| Formula | Symmetry | Functional | Lattice parameter a [Å] | Unit-cell edge length c [Å] | Volumetric mass density [g/cm³] | Average distance from each atom to its closest neighbor [Å] |
|---|---|---|---|---|---|---|
| MgAg5Zn2 | I4/mmm | r²SCAN | 6.519 | 6.233 | 8.707 | 2.782 |